Computed values

Task: estimate the TM result for substitutional Cd on the In site (CdIn) (site 1 of 2) in In3 Te4 (R-3m) (1 of 12 replaced) (remark: doubtful: it includes the strain energy of another functional's geometry).
Answer: ΔE_sub 0.06 eV

Task: estimate the LDA result for a (101)-oriented surface of Pd5 Rh1 (P4/mmm) (10.6 Å thick) (remark: doubtful).
Answer: N(E) within ~0.2 eV of E_F 2.168 states/eV per atom

Task: estimate the HSE06 result for a (001) slab of Ga2 Ni8 Sb1 (≈11-Å-thick layer with the outermost Ni substituted by Pt, indices in the ordered crystal's lattice basis).
Answer: work function Φ 4.79 eV

Task: estimate the PBEsol result for substitutional Si on the As site (SiAs) (site 2 of 3) in As3 Cu1 Sn2 (Cc) (1 of 18 replaced).
Answer: calculated energy gap between occupied and unoccupied states 0.000 eV

Q: What does PET-OMat-S (machine-learned potential) give for Ag1 Cu3 Ti4 Zr4 (Cm)?
A: The B_0 is 107 GPa.

Q: What does PBEsol give for ordered ScTiCu4In1.5Ga0.5 (I4/mmm)?
A: The N(E) within ~0.4 eV of E_F is 0.608 states/eV per atom, the spin polarization near the Fermi level is 12.95 %, the maximum site-projected spin moment is 0.270 μB and the ΔH_mix relative to ScTiCu4In2 (P4/mmm) and ScTiCu4Ga2 (P4/mmm) is 8.160 meV/atom.

Task: estimate the PBEsol result for the (110) surface of Sn4BiTe5 (I4/m) (14.1 Å film) (remark: doubtful).
Answer: N(E) within ~0.2 eV of E_F 0.473 states/eV per atom

Task: estimate the r2SCAN result for AgIn2Te3I (Cm).
Answer: calculated smallest direct gap 0.860 eV

Q: What does r2SCAN+rVV10 give for substitutional Ra on the K site (RaK) in Ag1 Cu1 K2 Te2 (P-6m2) (1 of 8 replaced) (remark: doubtful)?
A: The ΔE_sub is -0.01 eV.

Task: estimate the r2SCAN result for a (100)-oriented surface of Ac2 Cs1 F7 (Cmmm) (15.5 Å thick).
Answer: electron affinity χ 1.55 eV

Task: estimate the PBEsol result for Ru substituting for Ta in M-type GdTaO4 (C2/c) (1 in 4).
Answer: a-axis length 6.909 Å, unit cell dimension b 10.97 Å, cell length c 5.045 Å, mean dopant-site bond length (CN = 4) 1.905 Å and ΔV_atom/V_atom -0.522 %

Q: What does PBEsol give for a (0001)-oriented surface of Nb4 Rh1 (R-3m) (13.8 Å thick)?
A: The work function Φ is 3.92 eV.

Task: estimate the r2SCAN+rVV10 result for a (010)-oriented surface of Ge2 Ni2 Pd1 (Pm) (9.2 Å thick).
Answer: N(E) within ~0.2 eV of E_F 0.531 states/eV per atom

Task: estimate the r2SCAN result for a (100)-oriented surface of Al1 Ir2 Ti1 Y1 (I-4m2) (4.0 Å thick).
Answer: nearest-neighbor distance averaged over all atoms 2.496 Å, geometric slab thickness excluding atomic radii 2.130 Å and smallest interatomic separation 2.411 Å

Q: What does PBEsol give for a neutral vacant S site (VS) (site 2 of 3) in Pb6 S5 Te1 (C2/m) (36-atom simulation cell)?
A: The calculated energy gap between occupied and unoccupied states is 0.095 eV and the calculated widest DOS gap near the Fermi level E_F is 0.296 eV.

Measurements on SnO2 (P42/mnm) find a = 4.742, c = 3.189 Å (tetragonal, powder, XRD Rietveld refinement) and a density of 6.85 g/cm³ (tetragonal, 298 K).
Q: What does PBEsol give for tetragonal rutile tin dioxide?
A: The a-axis length is 4.773 Å, the cell length c is 3.216 Å, the density is 6.829 g/cm³, the nearest-neighbor distance averaged over all atoms is 2.067 Å and the mean bond length at the Sn site for 6-fold coordination is 2.071 Å.

Q: What does rev-vdW-DF2 give for substitutional Zr on the Ti site (Zr_Ti) in Ti1 V5 W2 (I4/mmm) (1 of 4 replaced)?
A: The N(E) within ~0.4 eV of E_F is 1.396 states/eV per atom.

Q: What does optB88-vdW give for a (110)-oriented surface of Al2 Si1 Te1 (I-42d) (10.5 Å thick) (remark: doubtful: it includes the strain energy of another functional's geometry)?
A: The surface formation energy is 0.82 J m-2.

Task: estimate the PBEsol result for a (11-20)-oriented surface of C2 Sc1 Se2 Y3 (P3m1) (5.5 Å thick).
Answer: calculated band-gap energy 0.27 eV

Task: estimate the LDA result for a (010)-oriented surface of Au1 Ga1 Se2 (Pna2_1) (4.3 Å thick) (remark: doubtful: it includes the strain energy of another functional's geometry).
Answer: surface formation energy 0.10 J m-2

Task: estimate the MS0 result for a neutral N vacancy in Sc3Al3N2O6 (C2/m) (28-atom cell).
Answer: total spin moment per cell 0.998 μB and maximum site-projected spin moment 0.279 μB

Task: estimate the LDA result for a neutral vacant Te site (VTe) (site 2 of 2) in Pb3 S1 Se1 Te1 (P3m1) (36-site supercell, all Δμ = 0 relative to the elemental phases) (remark: doubtful: it includes the strain energy of another functional's geometry).
Answer: ΔE_f 2.26 eV

Q: What does r2SCAN give for substitutional S on the I site (SI) in Cl1 Cu1 I1 Na1 (P3m1) (1 of 9 replaced)?
A: The a-axis length is 4.305 Å, the cell length c is 6.977 Å, the mean dopant-site bond length (CN = 3) is 2.211 Å and the ΔV_atom/V_atom is -2.533 %.

Task: estimate the HSE06 result for substitutional Au on the Ag site (AuAg) in Ag1 Ca1 Ga1 Mg1 (F-43m) (1 of 8 replaced).
Answer: ΔE_sub -0.75 eV

Task: estimate the HISS result for the (110) surface of Hf2Zr2VN5 (C2/m) (11.9 Å film).
Answer: magnetization M 0.23 μ_B/atom

Q: What does LDA give for the (100) surface of SrGaAlSe4 (P4/nbm) (15.3 Å film)?
A: The electron affinity χ is 4.33 eV.

Task: estimate the PBEsol result for Cd substituting for Ga in Ta10Ga6N (P-31m) (1 in 12).
Answer: ΔE_sub 2.20 eV

Task: estimate the HSE06 result for a (100) slab of Mg2 N3 Ta1 (~10 Å thick ({11-20} of the parent hexagonal lattice), outermost Mg replaced by Ca).
Answer: electron affinity χ 0.92 eV

Q: What does HISS give for a (0001)-oriented surface of Rh3 Ta1 (P6_3/mmc) (4.4 Å thick)?
A: The N(E) within ~0.2 eV of E_F is 0.693 states/eV per atom.

Task: estimate the HSE06 result for Ir13 Rh1 Ti2 (P4_2/mcm) (middle pair) (remark: doubtful: it includes the strain energy of another functional's geometry).
Answer: defect–defect interaction energy (negative if attractive) 0.030 eV

Task: estimate the r2SCAN+SOC result for substitutional Cd on the Al site (CdAl) in Al2 Si2 Sr3 (C2/m) (1 of 10 replaced) (remark: doubtful: it includes the strain energy of another functional's geometry).
Answer: ΔE_sub 0.24 eV

Q: What does r2SCAN give for Ag1 Cu1 Mn4 Pt2 (C222) (remark: not the ground state)?
A: The density is 10.84 g/cm³, the nearest-neighbor distance averaged over all atoms is 2.687 Å, the a-axis length is 5.441 Å, the unit cell dimension b is 8.068 Å, the cell length c is 5.455 Å and the mean bond length at the Cu site for 12-fold coordination is 2.756 Å.